{"formula": "bare TiN(100)", "case": "surface Ti atom (bonded to 5 N, and to O of the adsorbate; 0.5 Å above the adsorbate-free surface's top heavy atom) beside adsorbed atomic O, coverage 0.86 per nm²", "xc": "r2SCAN ΔSCF on r2SCAN+rVV10 geometries", "remark": "its lab check passed, but had no case like this; a bond of the surface opens", "Ti 2p3/2 binding energy shift relative to the substrate peak [eV]": 0.35, "initial-state contribution to the Ti 2p3/2 core-level shift relative to the substrate peak [eV]": -0.54, "screening component of the substrate-referenced titanium 2p3/2 binding-energy shift [eV]": 0.89}
{"formula": "bare C54-phase TiSi2(001)", "case": "surface Ti atom (bonded to 10 Si; 2.2 Å below the surface's top heavy atom; one of 4 alike)", "xc": "RPBE ΔSCF on r2SCAN+rVV10 geometries", "remark": "its lab check passed, but had no case like this; the thin slab distorts; the surface is metastable, as it has a lower form", "Ti 2p3/2 binding energy shift relative to the substrate peak [eV]": 0.01}
{"formula": "low-cristobalite SiO2 (101) facet terminated by single silanols at 4.9/nm²", "case": "Ti atom (bonded to 4 Br, and to O of the surface) of intact adsorbed TiBr4, coverage 0.61 per nm²", "xc": "HSE06 ΔSCF on r2SCAN+rVV10 geometries", "remark": "not checked against measurements; less sure for a transition metal in a compound", "titanium 2p3/2 core-electron binding energy shift (ΔCEBE) from Ti bonded to 4 Br in gaseous TiBr4 [eV]": -0.57}
{"formula": "bare TiO2 anatase (101) surface", "case": "surface Ti atom (bonded to 5 O, and to O of the adsorbate; 0.7 Å below the adsorbate-free surface's top heavy atom) beside intact adsorbed MeOH, coverage 0.86 per nm²", "xc": "r2SCAN ΔSCF on r2SCAN+rVV10 geometries", "remark": "less sure for a transition metal in a compound", "Ti 2p3/2 binding energy shift relative to the substrate peak [eV]": 0.04, "initial-state contribution to the Ti 2p3/2 core-level shift relative to the substrate peak [eV]": -0.17, "screening component of the substrate-referenced titanium 2p3/2 binding-energy shift [eV]": 0.21}
{"formula": "O(2×2)/Ru(0001) surface with hcp-site O at 1/4 ML coverage", "case": "Ti atom (in ITi; bonded to I, and to 2 O and 2 Ru of the surface) of reacted TiI4 (split into ITi (on O and Ru) and 3 × I (on Ru)), coverage 0.99 per nm²", "xc": "r2SCAN ΔSCF on r2SCAN+rVV10 geometries", "remark": "not checked against measurements; other products may be lower; less sure for a transition metal in a compound", "core-level Ti 2p3/2 binding-energy shift (relative to Ti bonded to 4 I in gaseous titanium tetraiodide, after adding the adsorbate-free surface's work function) [eV]": -3.10, "initial-state part of the Ti 2p3/2 shift (relative to Ti bonded to 4 I in gaseous titanium tetraiodide, after adding the adsorbate-free surface's work function) [eV]": -1.11, "final-state (screening) part of the Ti 2p3/2 shift (relative to Ti bonded to 4 I in gaseous titanium tetraiodide, after adding the adsorbate-free surface's work function) [eV]": -1.99}